r2SCAN on r2SCAN+rVV10 geometries run on pristine NiAl(110), surface Ni atom (bonded to 6 Al and 4 Ni, and to C of the adsorbate; level with the adsorbate-free surface's top heavy atom) beside reacted Mo(CO)6 (split into C5MoO5 (on Al and Ni) and CO (on Ni)), θ = 1.08 nm⁻² (remark: other products may be lower) finished: Bader charge of Ni (ground state) = -1.23 e, Bader charge of Ni (with the core hole, counting its charge) = -0.56 e
r2SCAN on r2SCAN+rVV10 geometries run on bare (010) surface of NiSi (space group Pnma, b < a and b < c), surface Ni atom (bonded to 5 Si, and to Mg of the adsorbate; 0.1 Å below the adsorbate-free surface's top heavy atom) beside intact adsorbed MgCp2, θ = 0.89 nm⁻² (remark: the thin slab distorts; the surface is metastable, as it has a lower form; partly dissociated, with a bond stretched by over 18%; at best metastable, as a reacted form is lower) finished: Bader charge of Ni (ground state) = -0.58 e, Bader charge of Ni (with the core hole, counting its charge) = -0.20 e